First-principles data

- HfZrAg2 (P4mm, no. 99): r2SCAN meta-GGA volume 20 A^3/atom
- MgCd2ZnTe4 (Pmm2, no. 25): HSE06 hybrid DFT volume 33 A^3/atom